Calculated properties

Task: estimate the DFT (PBE) result for a neutral Ti-on-Te antisite in a sheet of TiSTe (under +1% of biaxial strain in its plane, 36-atom cell).
Answer: thickness between the outermost atoms 3.411 Å, avg. 1NN radial relaxation around the defect (+ outward, − inward) 0.110 Å and maximum change in position of a host atom 0.341 Å